First-principles data

Compound	Case	Theory	Remark	Result
half-monolayer (2×1) phase of O in triply coordinated sites on W(110)	surface W atom (bonded to 2 O, H and 10 W; 1.2 Å below the adsorbate-free surface's top heavy atom; one of 2 alike) beside the adsorbed product of the step H2 → H* + H* (H2 dissociates at a bond to H), adsorbate coverage of 0.88 per nm²	PBEsol ΔSCF on r2SCAN+rVV10 geometries	its lab check passed, but had no case like this; the product may have lower forms	E_B(W 4f7/2) (E_F = 0, calibrated to one experimental line) 31.76 eV; W 4f7/2 binding energy shift relative to the substrate peak 0.37 eV
half-monolayer (2×1) phase of O in triply coordinated sites on Mo(110)	W atom (bonded to 5 Cl, and to O of the surface) of intact adsorbed WCl5, adsorbate coverage of 0.89 per nm²	RPBE ΔSCF on r2SCAN+rVV10 geometries	its lab check passed, but had no case like this; partly dissociated, with a bond stretched by over 18%; its calibration, in a metal, may not carry over; at best metastable, as a reacted form is lower; about the mean of a spin-split line; may include a change of magnetic state; less sure for a transition metal in a compound	E_B(W 4f7/2) (E_F = 0, calibrated to one experimental line) 32.43 eV
bare Co(0001) surface	W atom (in Cl4W; bonded to 4 Cl, and to 5 Co of the surface) of reacted WCl6 (split into Cl4W (on Co) and 2 × Cl (on Co)), adsorbate coverage of 1.19 per nm²	r2SCAN ΔSCF on r2SCAN+rVV10 geometries	its lab check passed, but had no case like this; its calibration, in a metal, may not carry over; other products may be lower; about the mean of a spin-split line; less sure for a transition metal in a compound	E_B(W 4f7/2) (E_F = 0, calibrated to one experimental line) 31.83 eV
OH-terminated amorphous Al2O3 (7.2 OH nm⁻²)	W atom (bonded to 4 N, and to O of the surface) of intact adsorbed W(NtBu)2(NMe2)2, adsorbate coverage of 0.45 per nm²	r2SCAN ΔSCF on r2SCAN+rVV10 geometries	its lab check passed, but had no case like this; one small patch, and a learned potential made the glass; the surface is metastable, as it has a lower form; its calibration, in a metal, may not carry over; at best metastable, as a reacted form is lower; less sure for a transition metal in a compound	W 4f7/2 binding energy (referenced to the vacuum level of the adsorbate-free surface, calibrated to one measured line) 38.63 eV
Ru(0001), with a quarter layer of O in hcp hollows (2×2)	W atom (in Cl4W; bonded to 4 Cl, and to O and 2 Ru of the surface) of reacted WCl6 (split into Cl4W (on O and Ru) and 2 × Cl (on Ru)), coverage 0.99 per nm²	PBEsol ΔSCF on r2SCAN+rVV10 geometries	its lab check passed, but had no case like this; its calibration, in a metal, may not carry over; other products may be lower; less sure for a transition metal in a compound	E_B(W 4f7/2) (E_F = 0, calibrated to one experimental line) 32.72 eV
W(110)–monoclinic HfO2(010)–W(110) junction with O added at an areal density of 5.6 nm⁻²	W atom (bonded to 10 W at 2.59 to 3.18 Å, 1 Si at 2.68 Å and 1 Hf at 3.34 Å; bonded to the added Si; in the electrode's outer plane) at Si on Hf's site (2.0 Å into the monoclinic HfO2(010) from the electrode's outer plane) in a stack	r2SCAN ΔSCF	atoms' shifts narrowly missed their lab check; one small model of the interface; includes a wider rearrangement of the stack	W 4f7/2 core-electron binding energy (CEBE) from the Fermi level, with one-line calibration to experiment 30.59 eV; W 4f binding energy shift with respect to the average peak position within the electrode without the defect -0.50 eV
hydroxylated α-cristobalite SiO2(101) (single silanols, 4.9 OH/nm²)	W atom (in Cl2H2O2W; bonded to 2 O and 2 Cl, and to 2 O of the surface) of the adsorbed product of the step O-WCl3(OH)* + H2O → O-WCl2(OH)2* + HCl (earlier: WCl5 binds at O-H and loses Cl as HCl, then H2O replaces the grafted group's Cl with OH, releasing HCl), adsorbate coverage of 0.61 per nm²	HSE06 ΔSCF on r2SCAN+rVV10 geometries	its lab check passed, but had no case like this; its calibration, in a metal, may not carry over; the product may have lower forms; about the mean of a spin-split line; less sure for a transition metal in a compound	W 4f7/2 binding energy (referenced to the vacuum level of the adsorbate-free surface, calibrated to one measured line) 41.40 eV
bare Ta(110) surface	W atom (in F4W; bonded to 4 F, and to Ta of the surface) of reacted WF6 (split into F4W (on Ta) and 2 × F (on Ta)), adsorbate coverage of 0.81 per nm²	r2SCAN ΔSCF on r2SCAN+rVV10 geometries	its lab check passed, but had no case like this; its calibration, in a metal, may not carry over; other products may be lower; less sure for a transition metal in a compound	E_B(W 4f7/2) (E_F = 0, calibrated to one experimental line) 32.37 eV
metal–insulator–metal stack of o-Hf0.5Zr0.5O2 and two W(001) contacts, enriched in oxygen by 6.0 atoms per nm²	W atom (bonded to 1 N at 1.93 Å, 1 O at 2.03 Å and 6 W at 2.57 to 3.47 Å; bonded to the added N; in the electrode's outer plane that the polarization points towards) at N on O's site (in the electrode's outer plane that the polarization points towards) in a stack	LAK ΔSCF on r2SCAN geometries	atoms' shifts narrowly missed their lab check; one small model of the interface; the stack has a lower, rebuilt form; includes a wider rearrangement of the stack; atoms move off their sites	W 4f7/2 core-electron binding energy (CEBE) from the Fermi level, with one-line calibration to experiment 31.43 eV; W 4f binding energy shift with respect to the average peak position within the electrode without the defect 0.39 eV